Simulation summary

With DFT (PBEsol), we obtain for BaB2HfO6 (space group R-3) a static ε_r of 14.0.
With r2SCAN meta-GGA, we obtain for MgZn3Te4 (space group P-43m, cubic) (+3% (110) biaxial strain) a static ε_r of 10.4.
Calculations on wolframite-type ScTaO4 (space group P2/c, monoclinic) with r2SCAN meta-GGA yield a static ε_r of 22.2.
Calculations on SrSiN2 (space group I-42d, tetragonal) with DFT (PBEsol) yield a static ε_r of 14.9.